First-principles data

1. Li2HgAl2S5 (space group #5): r2SCAN meta-GGA volume per atom 20.9 Å³/atom
2. MnAl2Ge (space group #63): r2SCAN meta-GGA net magnetization 0.00 μB per atom
3. U3Ni3Sb4 (space group #220): GGA-PBEsol volume per atom 19.8 Å³/atom
4. fluorite-type magnesium difluoride(111) slab: r2SCAN meta-GGA surface energy per unit area 0.46 J/m^2
5. Ca10Al3Ti4Ta3Si10O50 (space group #2): r2SCAN meta-GGA bulk modulus B 133 GPa
6. Sr16Bi7PdPtSc7O48(1-10) slab (space group #2): r2SCAN meta-GGA surface energy per unit area 1.17 J/m^2
7. Pb3HfO8 (space group #13): r2SCAN meta-GGA (remark: no self-trapped carrier was found) electron self-trapping energy 0.00 eV
8. YBe2B13 (space group #12): r²SCAN+rVV10 mass per unit volume 3.25 g/cc, cohesion energy 6.09 eV per atom, density of states at the Fermi level 0.007 per eV per atom
9. Li2Hf6Os5Cu2Sb6(100) slab (space group #5): r2SCAN meta-GGA surface energy per unit area 1.53 J/m^2
10. SrHf2(CN2)5(010) slab (space group #47): r2SCAN meta-GGA surface energy per unit area 0.42 J/m^2
11. CaAl3 (space group #166): r2SCAN meta-GGA volume per atom 20.3 Å³/atom
12. Sr7Ta2O12(10-10) slab (space group #155): RPBE energy of carbon adsorption with the revised Perdew–Burke–Ernzerhof (RPBE) functional 4.17 eV
13. barium copper tin selenide (BaCu2SnSe4) (space group #40): r²SCAN+rVV10 formation enthalpy -0.87 eV per atom
14. CrVO3 (space group R32): r²SCAN+U formation enthalpy -2.43 eV per atom
15. scheelite-type calcium molybdenum oxide(001) slab (space group #88): r2SCAN meta-GGA surface energy per unit area 0.56 J/m^2
16. YCoGa (space group Pnma): GGA-PBEsol computed band gap 0.00 eV